DFT results

When the Cu-decorated Σ9 (114)[11̄0] symmetric tilt grain boundary in bcc Mo (dopant on Mo site, 4.75 dopant atoms/nm²) is calculated with r2SCAN + Landauer transport (remark: this method missed its lab check on pure metals' clean boundaries; may not be converged), the specific resistance added to the clean boundary's is 0.138 fΩ m², the specific resistance is 1.03 fΩ m², the mean electron reflection probability is 55.9 % and the Landauer conductance per area is 0.5428 ×10¹⁵ S/m².
When F on O's site next to Si on La's site in hexagonal La2O3 [P-3m1] (in its lowest form at each charge) is calculated with hybrid DFT (HSE06) (remark: not checked against measurements), the lowest principal value of the elastic dipole (positive if it expands the crystal) (charge +2, Fermi level at the valence band top) is -10.1 eV, the middle principal value of the elastic dipole (positive if it expands the crystal) (charge +2, Fermi level at the valence band top) is -7.0 eV and the highest principal value of the elastic dipole (positive if it expands the crystal) (charge +2, Fermi level at the valence band top) is 6.1 eV.